compound; space group; functional; result
Al₄₈SnGe₁₁O₉₆; C2/m; HSE; bandgap calculated with spin–orbit coupling (SOC) 5.90 eV
Zr3TiSn4O12; Pm; HSE; bandgap calculated with spin–orbit coupling (SOC) 3.43 eV
Ba₁₂Sr₄MnTi₁₅O₄₈; Cm; r2SCANh; "bandgap calculated with spin–orbit coupling (SOC) 3.40 eV; D_calc 5.77 g/cm^3; energy relative to competing phases 13 meV atom⁻¹"
LuY₁₇Bi₆O₃₆; P1; r2SCANh; "bandgap calculated with spin–orbit coupling (SOC) 3.35 eV; D_calc 6.31 g/cm^3; energy relative to competing phases 101 meV atom⁻¹"
Sn₁₅GeS₃₂; R3̄m; r2SCANh; "bandgap calculated with spin–orbit coupling (SOC) 1.99 eV; D_calc 4.28 g/cm^3; energy relative to competing phases 18 meV atom⁻¹"
Ag₁₆Al₈B₈OS₃₁; P1; B3LYP; "bandgap calculated with spin–orbit coupling (SOC) 3.25 eV; D_calc 4.06 g/cm^3; energy relative to competing phases 101 meV atom⁻¹"
PbMg₁₅Se₈S₈; Fmm2; r2SCANh; "bandgap calculated with spin–orbit coupling (SOC) 2.66 eV; D_calc 3.03 g/cm^3; energy relative to competing phases 59 meV atom⁻¹"
Mg17CdZn18Se18S18; P3m1; r2SCANh; "bandgap calculated with spin–orbit coupling (SOC) 3.03 eV; D_calc 3.74 g/cm^3; energy relative to competing phases 24 meV atom⁻¹"
Ba₄SrZr₅O₁₅; R3̄m; HSE; bandgap calculated with spin–orbit coupling (SOC) 4.69 eV
HgZn₇(O₂)₈; R3̄; r2SCANh; "bandgap calculated with spin–orbit coupling (SOC) 3.22 eV; D_calc 6.32 g/cm^3; energy relative to competing phases 266 meV atom⁻¹"
Ba₈In₈O₁₉; Cm; HSE; bandgap calculated with spin–orbit coupling (SOC) 2.51 eV